We ran HSE06 on r²SCAN geometries on the intrinsic SF on (111) in CdTe (F-43m) (free-electron density of 2×10²⁰ /cm³) (remark: not checked against measurements) and found that its fault energy per unit area is 10.4 mJ/m². When an O atom (bonded to 1 Ga and 3 Zn; 3.39 Å from the defect) at an O vacancy holding one H (charge -1; as H on metal; the missing O was bonded to 1 In and 2 Zn; nearest metals Zn at 1.9 Å, Zn at 2.3 Å, Zn at 2.9 Å, In at 2.9 Å and Zn at 3.3 Å) in amorphous indium gallium zinc oxide with an atomic ratio of In:Ga:Zn = 1:1:2 is calculated with DFT (r2SCAN) (remark: such values missed their lab check; a learned potential made the glass; it may ionize in a larger cell; metals trap two of the electrons, and in HSE06 such forms are almost never as stable as charge +1; includes a lasting rearrangement of the glass), the electric quadrupole coupling constant C_Q of the O-17 nucleus is 3.39 MHz and the η (EFG) is 0.78. We ran LAK on CaIn2Ni (Cmcm) (geometry optimized at the r²SCAN level, axis convention a < c < b) and found that its ρ₀λ product along a (constant mean free path approximation) is 14.2 ×10⁻¹⁶ Ω m², its ρ₀λ product along b (constant mean free path approximation) is 21.4 ×10⁻¹⁶ Ω m², its resistivity–mean free path product for transport along c, constant-λ approximation is 11.2 ×10⁻¹⁶ Ω m² and its ρλ product (constant mean free path, from the direction-averaged conductivity) is 14.5 ×10⁻¹⁶ Ω m². We ran rev-vdW-DF2 on the reaction Sc(acac)3(g) + 6 AlH3(N(CH3)3)(g) → Al3Sc(s) + 3 AlH2(acac)(g) + 6 N(CH3)3(g) + 6 H2(g) (acac: acetylacetonate) (remark: this method missed its lab check, putting depositions too far uphill) and found that its reaction energy without zero-point or thermal corrections is 0.82 eV, its thermodynamic driving force as ΔG of reaction at 200 °C, each gas at 1 bar is -4.45 eV, its thermodynamic driving force as ΔG of reaction at 300 °C, each gas at 1 bar is -5.45 eV and its thermodynamic driving force as ΔG of reaction at 400 °C, each gas at 1 bar is -6.47 eV. We ran HSE06 on r²SCAN geometries on a Zn atom (bonded to 5 O; 3.71 Å from the defect) at an O vacancy (charge 0; the missing O was bonded to 2 In and 2 Zn; nearest metals Zn at 1.6 Å, In at 1.7 Å, In at 2.4 Å, Zn at 2.4 Å and Zn at 3.7 Å) in amorphous indium gallium zinc oxide with an atomic ratio of In:Ga:Zn = 2:1:3 (remark: such values missed their lab check; a learned potential made the glass) and found that its C_Q (e²qQ/h) of ⁶⁷Zn is 16.9 MHz. We ran harmonic transition-state theory on rev-vdW-DF2 on the reaction CH3CH2OH* → CH3CH2O* + H* on Ru(0001) precovered with 1.9 (Cp) per nm² (1.59 nm² cell) (remark: this method missed its lab check on clean surfaces' barriers; any barrier to entering the layer is left out) and found that its base-10 logarithm of the reaction probability per incident gas molecule at 300 °C, if not blocked by the layer is -0.9. When Zn/V co-doped rocksalt AlN with 4.17% Zn and 2.08% V on the cation sites (zero external stress, random alloy modelled by one Al45Zn2VN48 SQS) is calculated with DFT-PBEsol (remark: the same calculation in r2SCAN+rVV10 missed its lab check), the energy referenced to the wurtzite polymorph is 224.9 meV per formula unit. When a surface Ru atom (bonded to 6 Al and 4 Ru, and to Cl of the adsorbate; 0.1 Å above the adsorbate-free surface's top heavy atom; one of 4 alike) beside intact adsorbed WCl6 on bare RuAl(110) (coverage 1.00 per nm²) is calculated with r²SCAN on r²SCAN+rVV10 geometries (remark: at best metastable, as a reacted form is lower), the Bader atomic charge q(Ru) in the electronic ground state is -1.58 e, the atoms-in-molecules (AIM) charge on Ru with the core vacancy present and its charge counted is -1.43 e and the CLS_max − CLS_min for Ru 3d5/2 over like atoms (initial state) is 0.19 eV. We ran hybrid DFT (HSE06) on an In substitutional on Zr in baddeleyite (O2Zr) (total magnetic moment 1 μB for q = 0 and 0 μB for q = -1) (remark: the same atoms are lower as another defect; the host itself traps this carrier about as well) and found that its acceptor ionization energy (0/-) is 0.63 eV and its acceptor level (0/-) below E_c is 4.66 eV. We ran r²SCAN on HSE06 geometries on a Li substitutional on Hf in baddeleyite-type HfO2 (charge state -2, total spin 1/2, approximate point group C1) (remark: this charge is never the stable one) and found that its net unpaired spin on all hafnium atoms combined is -0.03 electrons, its net unpaired spin on all lithium atoms combined is 0.00 electrons and its net unpaired spin on all oxygen atoms combined is 1.03 electrons. When the β polymorph of Ga2O3 (C2/m) with 9.5×10²⁰ molybdenum atoms per cm³ in place of 2.5% of its gallium atoms (charge-neutral periodic doping, site bonded to 6 oxygen atoms, cell fixed to the undoped r2SCAN lattice, no spin-orbit interaction) is calculated with LAK on r²SCAN geometries (remark: not checked against measurements), the energy shift of the top of the valence band on doping, with the cores of the host atoms lined up is -0.019 eV, the spectral weight P_Km(k) of the valence band edge state is 99 %, the molybdenum character of the valence band edge is 0.1 %, the VB edge exchange splitting (minority spin minus majority spin) is 0.013 eV, the shift of the conduction band minimum on doping, referenced to the host atomic cores is 0.082 eV and the remaining spectral weight at the bottom of the conduction band is 97 %. When the conversion of HF + Si(OH)3(OGa(OH)2(H2O)) to SiF(OH)3 + Ga(OH)3(H2O) in water (1 molar in pure water, molecules treated as undissociated, explicit solvent omitted) is calculated with PBE0-D3(BJ)/SMD//B3LYP-D4 (remark: checked against only a few measurements; the continuum hydrates HF too weakly), the Δ_rG(25 °C) is -20.4 kJ/mol. We ran RPBE//rev-vdW-DF2 on Si3H8 adsorbed on Si-terminated TaSi2(10-12) precovered with 6.5 I per nm² (1.53 nm² cell) (remark: the search may have missed a lower arrangement of the layer; a rough estimate, and no saddle) and found that its energy for the molecule to squeeze through the adlayer, with the gas-phase molecule as zero is 3.26 eV. When initially bare AlN(10-10), after adsorbing 8.6 H per nm² (0.93 nm² cell) is calculated with rev-vdW-DF2//r²SCAN+rVV10, the change in the vacuum level from the unmodified surface, with potentials aligned deep in the slab is 0.70 eV. When SiClF2 adsorbed on the Si-terminated C54 TiSi2(111) surface is calculated with RPBE//rev-vdW-DF2 (remark: the same calculation in rev-vdW-DF2 missed its lab check), the formation energy w.r.t. HF(g) + SiH4(g) + HCl(g) + H2(g) is -3.01 eV. We ran DFT (r2SCAN) on an O atom (bonded to 3 In and 1 Ga; 3.40 Å from the defect) at an O vacancy holding one H (charge +1; as H on metal; the missing O was bonded to 2 In and 2 Zn; nearest metals Zn at 2.0 Å, In at 2.1 Å, In at 2.4 Å, Zn at 2.6 Å and Zn at 3.1 Å) in amorphous indium gallium zinc oxide with an atomic ratio of In:Ga:Zn = 3:1:1 (remark: not checked against measurements; a learned potential made the glass; without the cell's charged background, about 0.2 eV higher per unit of positive charge; with the core hole its sign may differ) and found that its O 1s binding energy shift without final-state effects, relative to the O average in the defect-free film is -0.06 eV and its defect-induced initial-state shift in the O 1s binding energy of the same atom is 0.07 eV. We ran DFT (r2SCAN) on P on Si's site in α-quartz SiO2 (P3221) (net spin 1 μB at charge 0 and 0 μB at charge -1, in a metastable form at charge -1) (remark: one charge is never the lowest (negative U); such values missed their lab check) and found that its energy released on relaxing charge state 0 from the equilibrium geometry of charge state -1 to its own is 1.92 eV, its mean number of phonons emitted (Huang–Rhys factor) on relaxing in charge state 0 from the charge -1 geometry is 38, its effective vibrational quantum ħΩ at charge 0 along the generalized coordinate Q between charge states 0 and -1 is 45 meV, its energy released on relaxing charge state -1 from the equilibrium geometry of charge state 0 to its own is 1.96 eV, its mean number of phonons emitted (Huang–Rhys factor) on relaxing in charge state -1 from the charge 0 geometry is 38 and its effective vibrational quantum ħΩ at charge -1 along the generalized coordinate Q between charge states 0 and -1 is 46 meV. We ran ωB97X-D3(BJ) on the formation of OsO2(OH)2 from OsO4 and H2 via gas-phase addition and found that its Hirshfeld charge at the Os center of the product is 0.74 e. We ran r²SCAN-D4/SMD//B3LYP-D4 on the aqueous cleavage of the Sn-O bond of Sn(OH)3-OGa(OH)2(H2O) (a cluster model of an oxide of In, Ga, Zn or Sn, such as IGZO or ITO) by HCl (3 further explicit waters, etchant at 1 mol/L, its parts already together, a path on which the metal first binds the new group) (remark: this method missed its lab check; includes the metal's uptake of water; the metal may hold too few waters; forms with a further bridge, which can be much lower, were left out) and found that its G(product complex) − G(separated reactants) at 25 °C is -78.4 kJ/mol. When the reaction Mo(PhEt)2* → Mo(cyclo[C(CHCH3)CHCHCHCHCH])(PhEt)* + H* on Mo(321) (PhEt: ethylbenzene) is calculated with RPBE//rev-vdW-DF2 (remark: this method puts whole depositions too far uphill; close to its periodic image, so may depend on the cell's size), the reaction energy at infinite separation of the adsorbed species is -0.10 eV. When the gas-phase dissociative ionization e⁻ + CuCp(NH3) → CuCp + NH3⁺ + 2 e⁻ is calculated with r²SCAN-D4//ωB97X-D3(BJ) (remark: not checked against measurements), the E_th (thermochemical, 0 K) is 11.60 eV. When an O atom (bonded to 2 Ge at 1.75 Å with an angle of 132°; 3.6 Å from the defect's centre; 1.0 Å into the Ge from the interface) at a Ge dangling bond (backed by two O and one Ge) (charge -1; 1.5 Å into the amorphous GeO2 from the interface) in a stack of Ge(001) with an overlayer of GeO2 (model 2) is calculated with r²SCAN ΔSCF on HSE06 geometries (remark: atoms' shifts narrowly missed their lab check; one small model of the interface; includes this model's interface dipole), the O 1s XPS peak shift toward higher binding energy from the average position inside the amorphous GeO2 before the defect is introduced is -1.51 eV. When CsCl-type AlPd is calculated with RPBE, the lattice parameter along the a axis is 3.0981 angstrom. In the lab, AlPd (Pm-3m) shows a = 3.03 Å (B2, phase stable above 700 C). We ran r²SCAN+rVV10 on (Mg, Ti)-codoped w-AlN with Mg on 8.33% and Ti on 8.33% of cation sites ((0001) film, biaxial strain ε = +1%, one quasi-random cation arrangement in an Al40Mg4Ti4N48 cell) (remark: this method missed its lab check) and found that its kt² is 13.3 %.